DFT results

With ωB97M(2)//PBE0-D3(BJ), we obtain for the gas-phase reaction SiCl2(OiPr)2 → SiCl2(OiPr) + OiPr (remark: not checked against measurements) a bond dissociation enthalpy, ΔH_298 of 513.9 kJ/mol.

Calculations on interstitial O complexed with interstitial O in low quartz (silicon dioxide) (charge -1, spin 1/2, about C1 symmetry, nucleus: O with 1 O at 1.31 Å and 1 Si at 1.97 Å, part of the defect, 1.31 Å from the atom with the most spin) with PBEsol on HSE06 geometries yield a ¹⁷O A_iso of -19.3 MHz, an anisotropic part b of the ¹⁷O hyperfine interaction (A∥ = a_iso + 2b) of -74.4 MHz, a quadrupolar coupling constant χ of oxygen-17 of -12.9 MHz and an integrated spin magnetization in the atom's Voronoi volume of 0.435 electrons.

With LDA on r²SCAN+rVV10 geometries, we obtain for a substrate-free HfO2 film 6 cation layers thick, cut parallel to the (110) plane of the tetragonal P42/nmc crystal (indexed on a 3.6 × 3.6 × 5.2 Å cell, bare, held to its symmetry) (remark: not checked against measurements; keeps its phase only while its symmetry is held) a surface energy per unit area (mean of both faces) of 2.25 J/m², a total energy relative to the bulk m-phase (P21/c) of 724.1 meV per cation and a size of the vacuum-level shift from one face to the other of 0.00 eV.

Calculations on Cu_Nb in Nb(110) (site depth 2.2 Å) with RPBE on rescaled rev-vdW-DF2 geometries (remark: the same calculation in rev-vdW-DF2 missed its lab check on pure metals) yield an E_f(Cu_Nb) with respect to solid Cu and Nb of 0.75 eV and an energy change on moving the impurity to this site from an equivalent site 4.6 Å below the surface of 0.37 eV.

Calculations on an O atom (bonded to 3 Ga; 3.01 Å from the defect) at interstitial H (charge +1; as a hydroxyl; nearest metals Ga at 2.3 Å, Ga at 2.6 Å, Ga at 2.7 Å, Ga at 2.8 Å and Ga at 2.9 Å) in amorphous Ga2O3 with LAK on r²SCAN geometries (remark: such values missed their lab check; a learned potential made the glass; includes a lasting rearrangement of the glass) yield a ¹⁷O NMR quadrupolar coupling parameter C_Q of 5.76 MHz.

Calculations on a gain peak (mostly the N-C stretch of CH2 bonded to C and N) in the infrared difference spectrum (after less before, reacting groups only, field normal to the surface, 20 cm-1 line width) of the step N-H* + Hf(NEtMe)4 → N-Hf(NEtMe)3* + HNEtMe on AlN(10-10), with one NH2 on each top Al and one H on each top N (0.9 nm² cell) with r²SCAN+rVV10 (remark: not checked against measurements; noisy force constants; the product may have lower forms) yield an infrared intensity per cell of a single line as high as the gain peak of 17 km/mol.

With harmonic transition-state theory on RPBE//rev-vdW-DF2, we obtain for dissociation of adsorbed CH2CNH into CH2CN* and H* on Si-terminated NiSi2(111) a log10(k_1/s⁻¹), forward step, T = 200 °C of -0.6, a log10(k_1/s⁻¹), forward step, T = 300 °C of 1.9, a log10(k_1/s⁻¹), forward step, T = 400 °C of 3.8, a log10 of the reverse reaction rate per site in s⁻¹ at unit coverages and 300 °C of 1.5 and a log10 of the reaction probability per gas-surface collision at 300 °C of -7.4.

Calculations on the surface reaction PH(ads) → H(ads) + P(ads) on Ir(111) with optB88-vdW//rev-vdW-DF2 (remark: the same calculation in rev-vdW-DF2 missed its lab check; the saddle is mainly another motion than the bond's breaking) yield an activation barrier relative to the adsorbed reactant of 0.40 eV.

With HSE06 on r²SCAN geometries, we obtain for an O atom (bonded to 1 In, 1 Ga and 2 Zn; 2.51 Å from the defect) at an O vacancy holding one H (charge +1; as H on metal; the missing O was bonded to 2 In, 1 Ga and 1 Zn; nearest metals Ga at 1.7 Å, Zn at 2.0 Å, In at 2.6 Å, In at 2.9 Å and Ga at 3.2 Å) in amorphous InGaZnO4 of low density (5.53 g/cm³) (remark: such values missed their lab check; a learned potential made the glass) a ¹⁷O NMR quadrupolar coupling parameter C_Q of -3.41 MHz.

With transition-state theory on r²SCAN+rVV10, we obtain for the reaction Hf(NMe2)4 → C8H23HfN4* + H* (by C-H scission; Hf(NMe2)4 = tetrakis(dimethylamido)hafnium) at a full inhibitor layer of 1,3-dimethylimidazol-2-ylidene (bound by IMe → C5H7N2* + ½ H2; 3.4 per nm²), less one molecule per cell, on clean W(110) (1.48 nm² cell, gas at 10 Pa) (remark: not checked against measurements; assumes that the H is carried off; with estimated vibrations) a common logarithm of the net per-site reaction rate in s⁻¹ at 150 °C, competition from other reactions ignored of -1.2, a common logarithm of the net per-site reaction rate in s⁻¹ at 250 °C, competition from other reactions ignored of -2.3 and a common logarithm of the net per-site reaction rate in s⁻¹ at 350 °C, competition from other reactions ignored of -3.0.

Calculations on the gas-phase ion-pair formation e⁻ + MeNHNH2 → NH2NHCH2⁺ + H⁻ + e⁻ (parent molecule: methylhydrazine) with r²SCAN-D4//ωB97X-D3(BJ) (remark: not checked against measurements) yield a thermodynamic threshold (T = 0 K) of 9.03 eV.

With RPBE//r²SCAN+rVV10, we obtain for the reaction GeH4(g) → GeH3* + H* (dissociative adsorption) at the two atoms of one dimer (bare Si and bare Si) on otherwise Br-covered Si(001) with a (2×1) reconstruction (2.36 nm² cell) (remark: not checked against measurements) an energy of adsorption before reaction, with negative values for bound states of 0.02 eV and a reaction energy relative to the separated reactants of -1.63 eV.